Compound & System & Method & Remark & Result \\
\hline
amorphous In-Ga-Zn oxide (In:Ga:Zn = 1:4:1) & O atom (bonded to 1 In and 2 Ga at 1.82 to 2.16 Å), defect-free, quenched sample 7 & LAK on r2SCAN geometries & such values missed their lab check; a learned potential made the glass & ¹⁷O quadrupolar coupling constant C_Q 4.53 MHz \\
amorphous Ga-Zn-O with Ga:Zn = 2:1 & O atom (bonded to 3 Ga; 3.04 Å from the defect) at an O vacancy (charge +2; the missing O was bonded to 3 Ga; nearest metals Ga at 2.5 Å, Ga at 3.3 Å, Zn at 3.3 Å, Zn at 3.4 Å and Ga at 3.5 Å) & LAK on r2SCAN geometries & such values missed their lab check; a learned potential made the glass; includes a lasting rearrangement of the glass & ¹⁷O quadrupolar coupling constant C_Q 4.79 MHz \\
amorphous indium gallium zinc oxide with an atomic ratio of In:Ga:Zn = 2:3:1 & O atom (bonded to 2 In, 1 Ga and 1 Zn; 2.44 Å from the defect) at an O vacancy with one H 5.5 Å away (charge +1; as H on metal; the missing O was bonded to 1 In and 2 Ga; the metals nearest to the vacant site are Ga at 1.8 Å, Ga at 2.1 Å, In at 2.3 Å, Ga at 2.8 Å and Ga at 3.3 Å) & LAK on r2SCAN geometries & such values missed their lab check; a learned potential made the glass & ¹⁷O quadrupolar coupling constant C_Q -1.44 MHz \\
amorphous Ga-Zn-O with Ga:Zn = 5:1 & O atom (bonded to 3 Ga; to 4 Ga without the defect; 2.45 Å from the defect) at an O vacancy (charge 0; the missing O was bonded to 3 Ga; nearest metals Ga at 1.4 Å, Ga at 1.6 Å, Ga at 2.0 Å, Ga at 2.8 Å and Zn at 3.1 Å) & r2SCAN & such values missed their lab check; a learned potential made the glass & ¹⁷O quadrupolar coupling constant C_Q 4.69 MHz; quadrupolar asymmetry parameter η$_{Q}$ 0.53 \\
amorphous In-Ga-O with In:Ga = 2:1 & O atom (bonded to 4 In at 2.07 to 2.44 Å), pristine, quenched model 6 & r2SCAN with semicore states & such values missed their lab check; a learned potential made the glass & ¹⁷O quadrupolar coupling constant C_Q 3.28 MHz \\
amorphous Ga-Zn oxide (Ga:Zn = 1:2) & O atom (bonded to 1 Ga and 2 Zn; to 1 Ga and 3 Zn without the defect; 1.72 Å from the defect) at interstitial H (charge -1; as a hydroxyl; nearest metals Ga at 2.5 Å, Zn at 2.6 Å, Zn at 2.7 Å, Zn at 2.8 Å and Ga at 2.8 Å) & HSE06 on r2SCAN geometries & such values missed their lab check; a learned potential made the glass; metals trap two of the electrons, and in HSE06 such forms are almost never as stable as charge +1; the sign means little, as η is near 1 & ¹⁷O quadrupolar coupling constant C_Q -4.05 MHz \\
amorphous In-Ga-Zn oxide (In:Ga:Zn = 4:1:1) & O atom (bonded to 1 In, 1 Ga and 1 Zn; 2.80 Å from the defect) at an O vacancy holding two H (charge 0; as two H on metals; the missing O was bonded to 3 In; nearest metals In at 2.1 Å, In at 2.2 Å, In at 2.2 Å, In at 3.0 Å and In at 3.4 Å) & r2SCAN & such values missed their lab check; a learned potential made the glass & ¹⁷O quadrupolar coupling constant C_Q 4.45 MHz; quadrupolar asymmetry parameter η$_{Q}$ 0.49 \\
amorphous In-Zn-O with In:Zn = 5:1 & O atom (bonded to 3 In and 1 Zn; 2.87 Å from the defect) at interstitial H (charge -1; as a hydroxyl; nearest metals Zn at 2.4 Å, In at 2.6 Å, In at 2.6 Å, In at 2.7 Å and In at 2.9 Å) & HSE06 on r2SCAN geometries & such values missed their lab check; a learned potential made the glass; metals trap two of the electrons, and in HSE06 such forms are almost never as stable as charge +1; includes a lasting rearrangement of the glass & ¹⁷O quadrupolar coupling constant C_Q -1.44 MHz \\
amorphous In-Ga-O with In:Ga = 1:5 & O atom (bonded to 1 In and 2 Ga; 3.75 Å from the defect) at an O vacancy holding one H (charge +1; as H on metal; the missing O was bonded to 1 In and 2 Ga; nearest metals Ga at 1.9 Å, Ga at 2.1 Å, In at 2.2 Å, Ga at 3.6 Å and Ga at 3.6 Å) & HSE06 on r2SCAN geometries & such values missed their lab check; a learned potential made the glass & ¹⁷O quadrupolar coupling constant C_Q 3.93 MHz \\
amorphous Ga-Zn oxide (Ga:Zn = 1:1) & O atom (bonded to 2 Ga and 2 Zn; to 2 Ga and 1 Zn without the defect; 2.78 Å from the defect) at interstitial H (charge -1; as H on metal; nearest metals Zn at 1.7 Å, Zn at 1.8 Å, Ga at 3.0 Å, Ga at 3.1 Å and Ga at 3.1 Å) & r2SCAN & such values missed their lab check; a learned potential made the glass; usually not the lowest form at this charge & ¹⁷O quadrupolar coupling constant C_Q 4.27 MHz; quadrupolar asymmetry parameter η$_{Q}$ 0.50 \\
amorphous In-Ga oxide (In:Ga = 1:1) & O atom (bonded to 2 In and 1 Ga; 3.82 Å from the defect) at interstitial H (charge +1; as a hydroxyl; nearest metals Ga at 2.4 Å, In at 2.6 Å, In at 2.6 Å, In at 2.7 Å and In at 2.9 Å) & LAK on r2SCAN geometries & such values missed their lab check; a learned potential made the glass & ¹⁷O quadrupolar coupling constant C_Q 3.47 MHz \\
amorphous In-Ga-O with In:Ga = 1:2 & O atom (bonded to 3 Ga; 3.39 Å from the defect) at interstitial H (charge +1; as a hydroxyl; nearest metals Ga at 2.6 Å, Ga at 2.6 Å, Ga at 2.7 Å, Ga at 3.1 Å and In at 3.3 Å) & HSE06 on r2SCAN geometries & such values missed their lab check; a learned potential made the glass; includes a lasting rearrangement of the glass & ¹⁷O quadrupolar coupling constant C_Q 5.77 MHz \\